First-principles data

* CNNb2 in P4/nmm, -0.8% strain applied along the [001] axis: PET-OMAD-S (machine-learned potential) energy relative to the unstrained cell 0.991 meV/atom, uniaxial stress, positive in tension -3.776 GPa